{"compound": "Ba2ThS6", "space_group": "P42/nmc", "method": "r²SCAN+rVV10", "formation energy [eV/atom]": -1.95}
{"compound": "Zn3InGaO6", "space_group": "R3m, no. 160", "method": "r2SCAN meta-GGA", "formation energy [eV/atom]": -1.78}
{"compound": "Ca3Bi2Te6", "space_group": "R-3m, no. 166", "method": "r²SCAN+rVV10", "formation energy [eV/atom]": -1.16}
{"compound": "HfFeAl", "space_group": "Cmcm, no. 63", "method": "r2SCAN meta-GGA", "formation energy [eV/atom]": -0.39}
{"compound": "strontium scandate (SrSc2O4)", "space_group": "Cmcm, no. 63", "method": "r2SCAN meta-GGA", "formation energy [eV/atom]": -3.63}
{"compound": "HfVIr", "space_group": "Imma", "method": "r2SCAN meta-GGA", "formation energy [eV/atom]": -0.78}
{"compound": "pyrite-type copper diselenide", "observed": "CuSe2 (phase not stated): formation enthalpy -10.3 kcal/mol (298 K)", "method": "r2SCAN meta-GGA", "formation energy [eV/atom]": -0.13}
{"compound": "ThTa2O7", "space_group": "Imma, no. 74", "method": "r²SCAN+rVV10", "formation energy [eV/atom]": -3.38}
{"compound": "GdPd2O4", "space_group": "I41/a", "method": "r2SCAN meta-GGA", "formation energy [eV/atom]": -1.76}
{"compound": "Li4Hg3Pb", "space_group": "P4/mmm", "method": "r²SCAN+rVV10", "formation energy [eV/atom]": -0.35}
{"compound": "Zn2GeS4", "space_group": "I-4, no. 82", "method": "HSEsol", "formation energy [eV/atom]": -0.71}
{"compound": "SrPb2SnTe4", "space_group": "P4/mmm, no. 123", "method": "r²SCAN+rVV10", "formation energy [eV/atom]": -0.81}